DFT results

trigonal ordered Hf$_{0.5}$Zr$_{0.5}$NbN$_{2}$ (space group P3m1)
functional: HSEsol
D(E) averaged from about 0.2 eV below to about 0.2 eV above E$_{F}$: 0.164 states/eV per atom

triclinic CuAg$_{8}$ (space group P$\bar{1}$), (0 0 1) facet, 18.3 Å film
functional: HSE06
D(E) averaged from about 0.2 eV below to about 0.2 eV above E$_{F}$: 0.239 states/eV per atom

cubic In$_{2}$La$_{6}$N (space group Fm$\bar{3}$m), (1 1 1) facet, 5.8 Å film
functional: HSE06
D(E) averaged from about 0.2 eV below to about 0.2 eV above E$_{F}$: 1.054 states/eV per atom

Hf2NbAl (space group Cmcm)
functional: r2SCAN
D(E) averaged from about 0.2 eV below to about 0.2 eV above E$_{F}$: 0.748 states/eV per atom

rhombohedral Al$_{2}$PtCa (space group R3m), (11$\bar{2}$0) facet, 4.3 Å film
functional: LDA
remark: doubtful
D(E) averaged from about 0.2 eV below to about 0.2 eV above E$_{F}$: 0.566 states/eV per atom

rhombohedral Ti$_{2}$GeN (space group R$\bar{3}$m), (11$\bar{2}$0) facet, 6.0 Å film
functional: LDA
D(E) averaged from about 0.2 eV below to about 0.2 eV above E$_{F}$: 0.694 states/eV per atom

tetragonal IrFeLaSi$_{2}$ (space group I$\bar{4}$m2), (1 0 0) facet, 10.2 Å film
functional: PBEsol
D(E) averaged from about 0.2 eV below to about 0.2 eV above E$_{F}$: 0.687 states/eV per atom
spin polarization near the Fermi level: -20.88 %
maximum atom-resolved spin moment: 1.956 Bohr magnetons

tetragonal SnNi$_{2}$LaP (space group P4/nmm), (1 0 0) facet, 10.6 Å film
functional: MS-B86bl
D(E) averaged from about 0.2 eV below to about 0.2 eV above E$_{F}$: 0.630 states/eV per atom

Al$_{3}$Ag$_{4}$, (100)-cut slab, about 11 Å thick ({211} on the underlying cubic axes), with Hg for the outermost Ag
functional: N12
remark: doubtful
D(E) averaged from about 0.2 eV below to about 0.2 eV above E$_{F}$: 0.285 states/eV per atom

Pd4In3Al (space group P4/mmm), (110) surface, 4.4 Å film
functional: HSE12
remark: doubtful
D(E) averaged from about 0.2 eV below to about 0.2 eV above E$_{F}$: 0.347 states/eV per atom

rhombohedral Sn$_{6}$AuPd$_{8}$ (space group R$\bar{3}$), (10$\bar{1}$1) facet, 12.4 Å film
functional: r2SCAN
D(E) averaged from about 0.2 eV below to about 0.2 eV above E$_{F}$: 0.416 states/eV per atom

HfCoSi (space group I4/mmm), (100) surface, 3.7 Å film
functional: r2SCAN+rVV10
D(E) averaged from about 0.2 eV below to about 0.2 eV above E$_{F}$: 1.145 states/eV per atom